Simulation summary

- GeSb2Se2Te2 (#160): LDA (remark: doubtful: the gap is so narrow that the bands may be inverted) effective mass of electrons 0.12 mₑ
- B6C3Se2S, sheet: PBEsol effective mass of electrons 0.47 mₑ
- Al2PAs (P1): r2SCAN (remark: doubtful) effective mass of electrons 0.32 mₑ
- Ge2BiSb3Se8 (#8): optB88-vdW (remark: doubtful: the gap is so narrow that the bands may be inverted) effective mass of electrons 0.11 mₑ
- Pb4SSeTe2 (#25): PBE (remark: doubtful) effective mass of electrons 0.15 mₑ
- Li9Sb2As (#63): PBEsol effective mass of electrons 0.27 mₑ
- Sn3SSe5 (#8), atomically thin sheet, 1 layer: LDA (remark: doubtful) effective mass of electrons 0.32 mₑ
- Na2MgSeS (#24): LAK (remark: doubtful: the cell isn't fully relaxed) effective mass of electrons 0.30 mₑ
- GaAlTe2 (P3m1): PBE+D3 effective mass of electrons 0.36 mₑ
- MoSSe (P63mc), sheet, 2 layers: LDA (VWN) (remark: doubtful) effective mass of electrons 0.70 mₑ
- Sr2HfZrO6 (#160): PBE effective mass of electrons 0.64 mₑ
- TaNbV2O10 (#6): PBE effective mass of electrons 1.34 mₑ
- Li2CO3 (#12): PBEsol effective mass of electrons 1.66 mₑ
- HfTi2Si3C6 (Cm): PBE (remark: doubtful) effective mass of electrons 0.82 mₑ
- BiSbSeTe2 (R3m), sheet, 1 layer: optB88-vdW effective mass of electrons 0.11 mₑ
- Al2SeS (P63mc): LDA effective mass of electrons 0.47 mₑ
- Cd6SSe2Te3 (#8): PBE+D3(BJ) effective mass of electrons 0.07 mₑ
- H2NiO2 (#164), atomically thin sheet, 1 layer: r2SCAN+rVV10 effective mass of electrons 0.71 mₑ
- CdH2O2 (#164), atomically thin sheet, 1 layer: r2SCAN effective mass of electrons 0.45 mₑ
- SnSiC2 (#156): PBE+D3(BJ) effective mass of electrons 0.36 mₑ
- 2H-WTe2, atomically thin sheet, 1 layer: revTPSS effective mass of electrons 0.32 mₑ
- W2Mo2S5Te3 (#8): PBE (remark: doubtful) effective mass of electrons 0.64 mₑ
- GeSn3Si2N8 (#6): PBE effective mass of electrons 0.23 mₑ
- SnGe3Si8 (#1): PBE (remark: doubtful) effective mass of electrons 0.26 mₑ